Computed values

Task: estimate the DFT-PBEsol result for the (111) surface of Ni (Fm-3m) (14.0 Å film).
Answer: density of electronic states g(E) within roughly 0.2 eV on either side of the Fermi level 1.724 states/eV per atom, spin polarization near the Fermi level -80.09 % and largest on-site spin moment 0.645 μB

Task: estimate the DFT-PBEsol result for the (10-10) surface of Zr2TiN3 (P-3m1) (5.5 Å film).
Answer: density of electronic states g(E) within roughly 0.2 eV on either side of the Fermi level 0.597 states/eV per atom

Task: estimate the DFT-PBEsol result for tetragonal SrPd₂Ge₂ (100) (I4/mmm) (t_film = 6.6 Å).
Answer: density of electronic states g(E) within roughly 0.2 eV on either side of the Fermi level 0.462 states/eV per atom

Q: What does DFT-PBE give for hexagonal NaHg₂ (101̄1) (P6/mmm) (t_film = 10.7 Å)?
A: The density of electronic states g(E) within roughly 0.2 eV on either side of the Fermi level is 0.379 states/eV per atom.

Task: estimate the DFT-PBE result for dhcp Pd.
Answer: density of electronic states g(E) within roughly 0.2 eV on either side of the Fermi level 2.131 states/eV per atom and avg. Fermi velocity v_F 2.368 10⁵ m/s

Task: estimate the revPBE result for hexagonal Re₂N (P6₃/mmc).
Answer: density of electronic states g(E) within roughly 0.2 eV on either side of the Fermi level 0.372 states/eV per atom

Task: estimate the DFT-PBE result for cubic TaB (110) (Fm3̄m) (t_film = 11.4 Å).
Answer: density of electronic states g(E) within roughly 0.2 eV on either side of the Fermi level 0.540 states/eV per atom

Task: estimate the DFT-PBEsol result for trigonal Sn₂Si₃C₄Ge (P3m1).
Answer: density of electronic states g(E) within roughly 0.2 eV on either side of the Fermi level 0.112 states/eV per atom

Task: estimate the DFT-PBE result for hexagonal HfZr (112̄0) (P6̄m2) (t_film = 16.1 Å).
Answer: density of electronic states g(E) within roughly 0.2 eV on either side of the Fermi level 0.917 states/eV per atom

Task: estimate the DFT-PBEsol result for orthorhombic CoNiCu₂ (110) (Pmmm) (t_film = 8.1 Å).
Answer: density of electronic states g(E) within roughly 0.2 eV on either side of the Fermi level 1.125 states/eV per atom, spin polarization near the Fermi level -62.84 % and largest on-site spin moment 1.724 μB

Q: What does DFT-r2SCAN give for rhombohedral NiAl₆ (R3̄m)?
A: The density of electronic states g(E) within roughly 0.2 eV on either side of the Fermi level is 0.372 states/eV per atom.

Task: estimate the DFT-PBEsol result for tetragonal CoNi₂Si₆ (I4/mmm).
Answer: density of electronic states g(E) within roughly 0.2 eV on either side of the Fermi level 0.167 states/eV per atom

Task: estimate the DFT-PBEsol result for the (001) surface of Rh (Fm-3m) (9.5 Å film).
Answer: density of electronic states g(E) within roughly 0.2 eV on either side of the Fermi level 1.499 states/eV per atom

Q: What does PBE+D3(BJ) give for a nanosheet of tetragonal SnCuO₂ (P4mm) (N = 2 layers) (remark: doubtful)?
A: The density of electronic states g(E) within roughly 0.2 eV on either side of the Fermi level is 0.310 states/eV per atom.

Task: estimate the DFT-PBEsol result for Ga2NAs (Pmn21).
Answer: density of electronic states g(E) within roughly 0.2 eV on either side of the Fermi level 0.049 states/eV per atom

Task: estimate the DFT-PBE result for orthorhombic PtCo₂Si₆ (001) (Immm) (t_film = 17.3 Å).
Answer: density of electronic states g(E) within roughly 0.2 eV on either side of the Fermi level 0.392 states/eV per atom

Q: What does DFT-PBE give for orthorhombic TiNiSi₂ (100) (Pmn2₁) (t_film = 3.8 Å)?
A: The density of electronic states g(E) within roughly 0.2 eV on either side of the Fermi level is 0.607 states/eV per atom.

Task: estimate the DFT-PBE result for trigonal Ti₂C (112̄0) (R3̄m) (t_film = 6.2 Å).
Answer: density of electronic states g(E) within roughly 0.2 eV on either side of the Fermi level 1.254 states/eV per atom

Q: What does DFT (LDA) give for monoclinic Mg₂Zn (C2/m)?
A: The density of electronic states g(E) within roughly 0.2 eV on either side of the Fermi level is 0.348 states/eV per atom.

Task: estimate the r2SCAN+SOC result for rock-salt HfN (Fm3̄m).
Answer: density of electronic states g(E) within roughly 0.2 eV on either side of the Fermi level 0.298 states/eV per atom and avg. Fermi velocity v_F 10.84 10⁵ m/s

Q: What does r2SCAN+SOC give for trigonal MoNbAs₂ (101̄0) (P3̄m1) (t_film = 8.6 Å)?
A: The density of electronic states g(E) within roughly 0.2 eV on either side of the Fermi level is 0.712 states/eV per atom.

Task: estimate the DFT-PBE result for orthorhombic NiIn₄ (110) (Ccce) (t_film = 5.4 Å) (remark: doubtful).
Answer: density of electronic states g(E) within roughly 0.2 eV on either side of the Fermi level 0.582 states/eV per atom

Q: What does revPBE give for a (010)-oriented film of CrMnAs₂ (~12 Å thick, indexed on the ordered crystal's axes)?
A: The density of electronic states g(E) within roughly 0.2 eV on either side of the Fermi level is 0.662 states/eV per atom, the spin polarization near the Fermi level is -11.18 % and the largest on-site spin moment is 3.157 μB.

Task: estimate the DFT (LDA) result for orthorhombic TiNbO₄ (010) (Cmmm) (t_film = 10.0 Å).
Answer: density of electronic states g(E) within roughly 0.2 eV on either side of the Fermi level 0.584 states/eV per atom